Pb₃In₂O₅F₂ in I4/mmm by PBEsol → volume 16 Å³/atom
CdSnSeTe in Pmm2 by LDA → volume 27 Å³/atom
ordered In₀.₄Ga₀.₆N in R3m, (0001) in-plane biaxial strain of -2.4% by SevenNet-0+D3(BJ) (machine-learned potential) → volume 13 Å³/atom
MoCoAl₁₀ in R-3, ε_[1-100] = -0.5%, uniaxial by EAM (force field) (remark: doubtful: it relaxed to a cell whose proportions differ from the given one's by over 8%) → volume 16 Å³/atom
LuLiH₂F₂ in R3m by optB88-vdW → volume 12 Å³/atom
V₃Mn in Cmmm, ε_[001] = -1.2%, uniaxial by PBE → volume 13 Å³/atom
Pb2Cd3ZnSe6 in P4/mmm by r2SCAN → volume 25 Å³/atom
NbRhCoAg in Pmmm, +3% biaxial strain in the (001) plane by PET-MAD-S 1.6 (machine-learned potential) → volume 15 Å³/atom